[r2SCAN+rVV10] VW2NbS8 (Pmm2), neutral vanadium antisite on the tungsten site (site 2 of 2), 24-atom cell: density of states within about 0.4 eV of the Fermi level = 0.283 states/eV per atom, spin polarisation near the Fermi level = -23.98 %, net spin moment of the cell = 3.811 μB, largest spin moment on one atom = 1.194 μB